DFT results

Within HSE06, monoclinic PbGeSi6 (Cm) is found to have a calculated band gap of 0.48 eV.
Within optPBE-vdW, tetragonal HfNiGa (I4mm) is found to have a calculated band gap of 0.00 eV.
BiSbTe5 (Cm) (-2% uniaxial strain along [010]) was studied in DD-r2SCANH, where its calculated band gap equals 0.87 eV.
cubic LaFeO3 was studied in r2SCAN, where its calculated band gap equals 0.00 eV.